According to HISS, a C dangling bond (backed by three Si) near the interface of SiO2 on the polar faces of 4H-SiC (0.8 Å into the 4H-SiC from interface 2, the C face, (000-1), of 4H-SiC against SiO2, total charge 0, reaction: C-F + H2O → C-OH + HF) (remark: one path at one site in one model; the reactants have a lower arrangement; not checked against measurements) has an energy of the initial state relative to the neutral passivated site alone and H2O in the gas of -0.02 eV.